| compound | space group | case | method | result |
|---|---|---|---|---|
| Ti2Ge | P4/nmm, no. 129 | zirconium atom occupying a titanium lattice site (5-fold site), 1/16 substitution | r²SCAN | density of states within about 0.4 eV of the Fermi level 0.842 states/eV per atom |
| Pt2ZnSi2 | C2/m, no. 12 | - | HSE06 | density of states within about 0.4 eV of the Fermi level 0.217 states/eV per atom; shear modulus (Hill average) 67.83 GPa; Young's modulus (Hill average) 178.4 GPa; Poisson's ratio (Hill average) 0.316 |